When Hf3Ir3Co3Al2In (space group Imm2) is calculated with vdW-DF2 (remark: doubtful: it includes the strain energy of another functional's geometry), the energy of mixing from HfIrCoAl and HfIrCoIn in the F-43m structure is 3.641 meV/atom.